Calculated properties

Within RPBE ΔSCF on r²SCAN+rVV10 geometries, a surface Al atom (bonded to H and 9 Al; 0.2 Å above the adsorbate-free surface's top heavy atom) beside the adsorbed product of the step NH3 → NH2* + H* (NH3 dissociates at a bond to H) on pristine aluminum (111) substrate (at a coverage of 0.91/nm²) (remark: its lab check passed, but had no case like this; the product may have lower forms) is found to have an Al 2p3/2 binding energy (referenced to the Fermi level, calibrated to one measured line) of 72.48 eV and an EB(Al 2p3/2) − EB(substrate Al 2p3/2) of -0.16 eV.
A surface Al atom (bonded to 3 O, and to F of the adsorbate; 0.2 Å below the adsorbate-free surface's top heavy atom) beside reacted WF6 (split into F5W (on Al and O) and F (on Al)) on bare a-Al2O3 (at a coverage of 0.90/nm²) was studied in PBEsol ΔSCF on r²SCAN+rVV10 geometries (remark: its lab check passed, but had no case like this; one small patch, and a learned potential made the glass; its calibration, in a metal, may not carry over; other products may be lower), where its Al 2p3/2 BE (vs. E_vac of the adsorbate-free surface, one-point calibration to experiment) equals 80.27 eV.
A surface Al atom (bonded to 3 N, and to N of the adsorbate; 0.1 Å above the adsorbate-free surface's top heavy atom; one of 3 alike) beside reacted ZrCp(NMe2)3 (split into C9H17N2Zr (on Al and N) and C2H6N (on Al)) on clean AlN(10-10) surface (at a coverage of 0.59/nm²) was studied in r²SCAN ΔSCF on r²SCAN+rVV10 geometries (remark: its lab check passed, but had no case like this; its calibration, in a metal, may not carry over; other products may be lower), where its Al 2p3/2 BE (vs. E_vac of the adsorbate-free surface, one-point calibration to experiment) equals 77.54 eV.